{"compound": "amorphous InGaZnO4 of low density (4.75 g/cm³)", "system": "O atom (bonded to 2 In and 1 Zn; 2.89 Å from the defect) at an O vacancy holding one H (charge -1; as H on metal; the missing O was bonded to 2 In and 1 Ga; nearest metals Ga at 1.6 Å, In at 2.3 Å, Ga at 3.3 Å, In at 3.6 Å and In at 3.7 Å)", "method": "r2SCAN", "remark": "such values missed their lab check; a learned potential made the glass; metals trap two of the electrons, and in HSE06 such forms are almost never as stable as charge +1", "quadrupole coupling C_Q of ¹⁷O [MHz]": 4.98, "field-gradient asymmetry η": 0.40}